Calculated properties

1. Ba6O15Rh5 [No. 155]: r2SCAN hole effective mass in the ab plane 15 mₑ, hole effective mass along the c axis 5.0 mₑ
2. Ag2CuS4Sb [No. 121]: r2SCAN reflectance trough wavelength 660 nm, dip reflectance 17 %
3. RbLiU2S5 [I4/mcm]: r2SCAN per-atom electron population of the occupied Rb(4p) states 6.0, VBM-referenced center of mass of the occupied Rb 4p partial DOS -10.69 eV, per-atom electron population of the occupied U(6d) states 2.3, per-atom electron population of the occupied U(5f) states 2.8, VBM-referenced center of mass of the occupied U 5f partial DOS -0.81 eV, per-atom electron population of the occupied S(3p) states 4.6
4. HfIn2O8Te [No. 65]: HSE06 calculated band gap 3.01 eV